First-principles data

H2 adsorbed on Rh(111) precovered with 2.5 Me-amd per nm², 1.57 nm² cell, Me-amd: N,N'-dimethylacetamidinate
functional: rev-vdW-DF2
remark: this method missed its lab check on clean surfaces; it may split as it lands; the clean surface's cell may differ in width
adsorption energy difference from the bare surface (positive if weaker): 0.11 eV

Si3H8 adsorbed at 1.8 C6H6 nm⁻² precoverage on the Si-terminated tetragonal MoSi2(112) surface, 1.65 nm² cell
functional: rev-vdW-DF2
remark: this method missed its lab check on clean surfaces; the clean surface's cell may differ in width
adsorption energy difference from the bare surface (positive if weaker): -0.14 eV

adsorbed AlH(CH3) on the mixed Al/Ni-terminated (110) surface of NiAl with an ethylcyclopentadienyl (EtCp) precoverage of 3.0 per nm², 1.64 nm² cell
functional: r2SCAN+rVV10//rev-vdW-DF2
remark: the same calculation in rev-vdW-DF2 missed its lab check on clean surfaces; an adsorbed state may be short-lived; the clean surface's cell may differ in width
adsorption energy difference from the bare surface (positive if weaker): 0.31 eV

Ru(CO)4 adsorbed on Ru(0001) precovered with 5.0 O per nm², 1.59 nm² cell
functional: optB88-vdW//rev-vdW-DF2
remark: the same calculation in rev-vdW-DF2 missed its lab check on clean surfaces; a ligand is bound by another atom than usual; an adsorbed state may be short-lived; it may split as it lands; the clean surface's cell may differ in width
adsorption energy difference from the bare surface (positive if weaker): 0.61 eV

Si2Cl6 on Ni/Si-terminated NiSi(111) with preadsorbed acac (1.9 nm⁻²), 1.54 nm² cell, acac: acetylacetonate
functional: optB88-vdW//rev-vdW-DF2
remark: the same calculation in rev-vdW-DF2 missed its lab check on clean surfaces; the clean surface's cell may differ in width
adsorption energy difference from the bare surface (positive if weaker): -0.17 eV

NbBr5 adsorbed on Si-terminated NbSi2(10-12) precovered with 13.7 Si per nm², 1.53 nm² cell
functional: RPBE//rev-vdW-DF2
remark: the same calculation in rev-vdW-DF2 missed its lab check on clean surfaces; the surface itself rearranges; an adsorbed state may be short-lived; it may split as it lands; the layer has a lower arrangement that the search missed
adsorption energy difference from the bare surface (positive if weaker): 0.76 eV

H2 on Al/Ir-terminated IrAl(110) with 3.9 preadsorbed Al atoms/nm², 1.02 nm² cell
functional: rev-vdW-DF2
remark: this method missed its lab check on clean surfaces; it may split as it lands
adsorption energy difference from the bare surface (positive if weaker): -0.02 eV

MoO2(acac)2 adsorbed on Mo(110) precovered with 4.6 NH per nm², 1.75 nm² cell, acac: acetylacetonate
functional: optB88-vdW//rev-vdW-DF2
remark: the same calculation in rev-vdW-DF2 missed its lab check on clean surfaces; an adsorbed state may be short-lived
adsorption energy difference from the bare surface (positive if weaker): 0.46 eV

Si-terminated CoSi2(111) with 6.1 Si per nm² preadsorbed plus adsorbed atomic H, 1.49 nm² cell
functional: RPBE//rev-vdW-DF2
remark: the same calculation in rev-vdW-DF2 missed its lab check on clean surfaces; the surface itself rearranges; the clean surface's cell may differ in width
adsorption energy difference from the bare surface (positive if weaker): -0.16 eV

MoO2Br2 adsorbed on a silicon-terminated Mo3Si(110) slab precovered with 11.8 oxygen atoms per nm², 1.35 nm² cell
functional: RPBE//rev-vdW-DF2
remark: the same calculation in rev-vdW-DF2 missed its lab check on clean surfaces; the surface itself rearranges; the layer rearranges into a higher form than its reference, and a lower one may exist; it may split as it lands; the layer has a lower arrangement that the search missed
adsorption energy difference from the bare surface (positive if weaker): 1.44 eV

Cu(dmap) adsorbed on Al-terminated θ-CuAl2(001) precovered with 10.9 O per nm², 1.83 nm² cell, dmap: 1-dimethylamino-2-propoxide
functional: optB88-vdW//rev-vdW-DF2
remark: the same calculation in rev-vdW-DF2 missed its lab check on clean surfaces; the surface itself rearranges; the layer rearranges into a lower form than its reference; the clean surface's cell may differ in width; it binds differently on the clean surface
adsorption energy difference from the bare surface (positive if weaker): -0.17 eV

SiH4 adsorbed on Ru/Si-terminated CsCl-type RuSi(110) precovered with 6.2 CO per nm², 0.97 nm² cell
functional: r2SCAN+rVV10//rev-vdW-DF2
remark: the same calculation in rev-vdW-DF2 missed its lab check on clean surfaces; it may split as it lands; an adsorbed state may be short-lived
adsorption energy difference from the bare surface (positive if weaker): 0.59 eV

SiH2Cl2 on Si-precovered (13.4 nm⁻²) Ni-terminated δ-Ni2Si(100), b<a<c, 1.05 nm² cell
functional: optB88-vdW//rev-vdW-DF2
remark: the same calculation in rev-vdW-DF2 missed its lab check on clean surfaces; it may split as it lands; it binds differently on the clean surface
adsorption energy difference from the bare surface (positive if weaker): 1.21 eV

Ir(hfac)(CO)2 adsorbed on Ir(111) precovered with 15.5 Zn per nm², 1.61 nm² cell, hfac: hexafluoroacetylacetonate
functional: r2SCAN+rVV10//rev-vdW-DF2
remark: the same calculation in rev-vdW-DF2 missed its lab check on clean surfaces; it binds differently on the clean surface
adsorption energy difference from the bare surface (positive if weaker): 1.91 eV

SiH4 adsorbate on RhSi(011) in the MnP structure type (axis setting b < a < c), Si-terminated and precovered with 8.8 Cl atoms per nm², 1.58 nm² cell
functional: RPBE//rev-vdW-DF2
remark: the same calculation in rev-vdW-DF2 missed its lab check on clean surfaces; it binds differently on the clean surface
adsorption energy difference from the bare surface (positive if weaker): 0.09 eV